Simulation summary

compound, case, functional, remark, "ETS − EIS, with the adsorbed reactant as initial state [eV]"
reaction Ru(acac)* → Ru(CH3C(O)CC(CH3)O)* + H* on Al-terminated RuAl(100), acac: acetylacetonate, r²SCAN+rVV10//rev-vdW-DF2, "the same calculation in rev-vdW-DF2 missed its lab check; the barrier may be too low, as DFT didn't follow the whole path", 1.39